ωB97X-D3(BJ) predicts that gaseous SiHMe2Cl⁺ (doublet, cation of: chlorodimethylsilane) has a largest angle subtended at Si by C and Cl of 117 °, a minimum bond angle θ(C–Si–H) of 96 °, a largest angle subtended at Si by C and H of 121 ° and a θ(Cl–Si–H) of 114 °.